Simulation summary

* tetragonal In3SnZn2 (P4/mmm), in the unit cell of Mg3Zn2Sn: vdW-DF-cx density of states within about 0.2 eV of the Fermi level 0.397 states/eV per atom
* Ti2Pt2Ni2InAl (P-4m2), at 3 GPa: vdW-DF3-opt2 density of states within about 0.2 eV of the Fermi level 0.797 states/eV per atom
* orthorhombic Fe2NiPd (Cmmm): MS0 density of states within about 0.2 eV of the Fermi level 0.608 states/eV per atom, mean Fermi velocity 4.740 10⁵ m/s, spin polarisation near the Fermi level -55.05 %, largest spin moment on one atom 2.993 μB
* monoclinic GaInNSb (Pm), in the unit cell of InGaNAs: PBEsol density of states within about 0.2 eV of the Fermi level 0.322 states/eV per atom
* trigonal Ce2O2S (P-3m1), in the unit cell of Sm2O2S: mTASK density of states within about 0.2 eV of the Fermi level 0.822 states/eV per atom, spin polarisation near the Fermi level 100 %, largest spin moment on one atom 0.914 μB
* tetragonal Ba2NbO4 (I4/mmm): HSE06 density of states within about 0.2 eV of the Fermi level 0.270 states/eV per atom, shear modulus (Hill average) 50.72 GPa, Young's modulus (Hill average) 132.0 GPa, elastic constant C11 204.8 GPa, elastic constant C12 44.01 GPa, elastic constant C13 77.31 GPa
* Y2Hf2GeSi (P4mm): PBEsol density of states within about 0.2 eV of the Fermi level 0.832 states/eV per atom, shear modulus (Hill average) 48.38 GPa, Young's modulus (Hill average) 123.8 GPa, elastic constant C11 140.1 GPa, elastic constant C12 82.26 GPa, elastic constant C13 53.30 GPa
* tetragonal GeZr2 (I4/mcm): r2SCAN density of states within about 0.2 eV of the Fermi level 0.437 states/eV per atom
* tetragonal F2MnO2Sr2 (I4/mmm), in the unit cell of Sr2CuO2F2: BLYP density of states within about 0.2 eV of the Fermi level 0.335 states/eV per atom, spin polarisation near the Fermi level -78.25 %, largest spin moment on one atom 3.010 μB
* WZrS2Se2 (P3m1), +0.8% biaxial strain in the (0001) plane: BEEF-vdW density of states within about 0.2 eV of the Fermi level 0.294 states/eV per atom, energy relative to the unstrained cell 1.616 meV/atom, mean in-plane stress, positive in tension 1.427 GPa
* ZrRhAu2 (P4/mmm): HSE06 density of states within about 0.2 eV of the Fermi level 0.716 states/eV per atom, mean Fermi velocity 3.157 10⁵ m/s
* orthorhombic BiInRb2 (Cmcm), in the unit cell of Rb2AuBi: PBEsol density of states within about 0.2 eV of the Fermi level 0.961 states/eV per atom
* PdAu2Sn4 (R-3m): r2SCAN+rVV10 density of states within about 0.2 eV of the Fermi level 0.395 states/eV per atom
* AuPd (I41/amd): r2SCAN+D3(BJ)-ATM (remark: doubtful: the average over energy may be far from the value at the Fermi level itself, and can even change the other way) density of states within about 0.2 eV of the Fermi level 0.534 states/eV per atom
* tetragonal ordered Zr4Al0.5Ga0.5 (P4/m): TM density of states within about 0.2 eV of the Fermi level 1.246 states/eV per atom
* ScTiInAl (I4/mmm): r2SCAN+SOC density of states within about 0.2 eV of the Fermi level 0.410 states/eV per atom, largest spin moment on one atom 1.109 μB, largest orbital moment on one atom, in size 0.017 μB